First-principles data

A sulfur–copper defect pair (S_{O}–Cu_{i}) in monoclinic hafnium(IV) oxide (charge +2, spin 1/2, on the O site with 3 Hf at a mean 2.08 Å, about C1 symmetry, nucleus: S with 1 Cu at 2.25 Å and 3 Hf at 2.40 to 2.49 Å, part of the defect, 2.25 Å from the atom with the most spin) was studied in DFT-HSE06 (remark: the isotropic part lacks core polarization), where its A_iso(³³S) equals 6.73 MHz and its ³³S axial hyperfine coupling constant b (where A∥ = a + 2b) equals 15.7 MHz.

Within DD-PBE0 on HSE06 geometries, O on C's site next to S on C's site in C (Fd-3m) (charge +1, spin 1/2, about Cs symmetry, nucleus: S with 3 C at 1.68 to 1.72 Å, part of the defect, 2.71 Å from the atom with the most spin) (remark: the isotropic part lacks core polarization) is found to have an A_iso(³³S) of 27.0 MHz and a ³³S axial hyperfine coupling constant b (where A∥ = a + 2b) of 2.14 MHz.